AM05 gives A15 V3Au an average DOS within approximately ±0.2 eV of the Fermi level of 1.800 states/eV per atom.
r2SCAN predicts that CoIn3 (space group P42/mnm) ((100) plane strained biaxially by -0.8%) has an average DOS within approximately ±0.4 eV of the Fermi level of 0.402 states/eV per atom, a ΔE vs. the undeformed cell of 1.348 meV atom⁻¹ and a mean biaxial stress (tension positive) of -1.292 GPa.
r2SCAN predicts that Fe9Al2Pt (space group P-3m1) has an average DOS within approximately ±0.4 eV of the Fermi level of 0.666 states/eV per atom, a near-EF spin polarization of -55.45 %, a second-order elastic constant C11 of 254.0 GPa, a second-order elastic constant C12 of 148.5 GPa, a second-order elastic constant C13 of 94.68 GPa and a second-order elastic constant C33 of 253.1 GPa.
PBEsol gives BaGe3O4 (space group P-62c) (+2.4% biaxial strain in the (10-10) plane) an electron effective mass m* of 0.49 mₑ.